- Cl-modified MgO(100) (O → 2 Cl, 2.8 per nm²), initially bare, recoil ejection of Mg from the surface, outward kick perpendicular to the surface on the Mg atom (1 Mg-O plus 3 Mg-Cl surface bonds, 0.40 Å below the top atom), 1.41 nm² supercell at 0 K, one trajectory after 11.14 eV recoil: r2SCAN molecular dynamics net upward shift of the magnesium atom 50.97 fs into the trajectory 3.56 Å, net upward shift of the magnesium atom 64.21 fs into the trajectory 4.08 Å, net upward shift of the magnesium atom 77.35 fs into the trajectory 4.52 Å, net upward shift of the magnesium atom 95.06 fs into the trajectory 5.04 Å